DFT results

- bare (101) surface of anatase TiO2, N atom (in C2H6N; bonded to 2 C, and to Ti of the surface) of the adsorbed product of the step Hf(NMe2)4 → Hf(NMe2)3* + NMe2*, coverage 0.86 per nm²: r2SCAN+rVV10 (remark: the product may have lower forms) smallest bond length d(N–C) 1.45 angstrom, distance from N to its farthest bonded C neighbor 1.46 angstrom, bond length between adsorbate N and surface Ti 1.95 angstrom, height above the topmost non-hydrogen atom of the adsorbate-free surface 1.4 angstrom
- Ni(CH2CHCH2)Cp adsorbed on Ni/Si-terminated NiSi(111): detailed balance with unit sticking on optB88-vdW//rev-vdW-DF2 (remark: the same calculation in rev-vdW-DF2 missed its lab check on binding energies) desorption rate constant at 200 °C, log10(k/s⁻¹) -2.5, desorption rate constant at 300 °C, log10(k/s⁻¹) 1.1, desorption rate constant at 400 °C, log10(k/s⁻¹) 3.6
- gas-phase dissociative electron attachment e⁻ + Rh(MeCp)2 → Rh(MeCp)⁻ + MeCp: B2GP-PLYP-D3(BJ)//ωB97X-D3(BJ) (remark: not checked against measurements) thermochemical threshold at 0 K 3.60 eV
- reaction Ir(hfac)* → Ir(CF3C(O)CC(CF3)O)* + H* on Ir(211), hfac: hexafluoroacetylacetonate: r2SCAN+rVV10//rev-vdW-DF2 (remark: this method puts whole depositions too far uphill) reaction energy for separately adsorbed reactants and products -0.14 eV
- Cu in Fm-3m, S trapped at a vacancy, vacancies in equilibrium, under 1 bar of S2, if no compound forms: r2SCAN+rVV10 on rescaled r2SCAN geometries (remark: not checked against measurements) log10 of the sulfur solubility (atoms per host atom) at 100 °C -2.9, log10 of the sulfur solubility (atoms per host atom) at 400 °C -3.2, log10 of the sulfur solubility (atoms per host atom) at 800 °C -3.3
- amorphous In-Ga-Zn oxide (In:Ga:Zn = 4:1:1), O atom (bonded to 2 Ga and 1 Zn; 2.28 Å from the defect) at an O vacancy (charge +2; the missing O was bonded to 3 In and 1 Ga; nearest metals In at 2.2 Å, Ga at 2.2 Å, In at 2.4 Å, In at 2.7 Å and Zn at 3.0 Å): r2SCAN (remark: not checked against measurements; a learned potential made the glass; includes a lasting rearrangement of the glass; without the cell's charged background, about 0.2 eV higher per unit of positive charge; with the core hole its sign may differ) O 1s binding energy shift in the initial-state approximation, relative to the O mean in the pristine film 0.42 eV, initial-state ΔBE(O 1s) vs. the same atom without the defect 0.50 eV
- ZrVP in Pnma, r2SCAN structure, axes b < a < c: LAK ballistic conductance per unit area across the (001) plane 0.328 ×10¹⁵ S/m², ballistic conductance per unit area across the (100) plane 0.343 ×10¹⁵ S/m², ballistic conductance per unit area across the (010) plane 0.306 ×10¹⁵ S/m², ballistic conductance per unit area across the (110) plane 0.310 ×10¹⁵ S/m², ballistic conductance per unit area across the (101) plane 0.337 ×10¹⁵ S/m², ballistic conductance per unit area across the (011) plane 0.305 ×10¹⁵ S/m²
- isolated Cu atom adsorbed at the B-type ledge of Au(111) (triangular microfacet geometry): transition-state theory on PBEsol with r2SCAN+rVV10's prefactor (remark: the same calculation in r2SCAN+rVV10 missed its lab check on barriers) jump rate per path over the step edge to the lower terrace at 25 °C 180000 s⁻¹, jump rate per path over the step edge to the lower terrace at 100 °C 5.1e+06 s⁻¹, jump rate per path over the step edge to the lower terrace at 250 °C 2.2e+08 s⁻¹, jump rate per path over the step edge to the lower terrace at 400 °C 1.8e+09 s⁻¹